According to PBE+D3(BJ), HfZrBr4Cl4 (space group P2, monoclinic) (+3% [100] uniaxial strain) has a longest distance from Cl to its first shell of neighbours of 2.638 Å and a mean transverse strain of -0.647 %.